crystal & symmetry & system & functional & result \\
\hline
AuAsO$_{4}$ & No. 15 & - & r2SCAN+U & formation enthalpy -0.91 eV/atom \\
CeGaSbO6 & P312 & temperature: 300, grain: 20, mass of: Ce, mass: 40.0 & Boltzmann equation in r2SCAN, with Ce's mass set to 40 & average lattice thermal conductivity at room temperature (BTE, r2SCAN) with the atomic mass of one element changed 10.95 W/m-K; largest eigenvalue of κ$_{lat}$ (r2SCAN, phonon BTE, T = 300 K, one element's mass altered) 11.58 W/m-K; lattice thermal conductivity along the least conductive direction at room temperature (BTE, r2SCAN, one element's atomic mass modified) 9.69 W/m-K; κ$_{lat}$ anisotropy ratio (max/min) at room temperature from the r2SCAN phonon BTE with mass substitution on a single element 1.19; isotopically pure average lattice thermal conductivity at room temperature (r2SCAN, BTE, one element's mass changed) 11.00 W/m-K; mean fractional linewidth ⟨Γ/ω⟩ at room temperature from the phonon BTE (r2SCAN, one element assigned a different mass) 1.57 % \\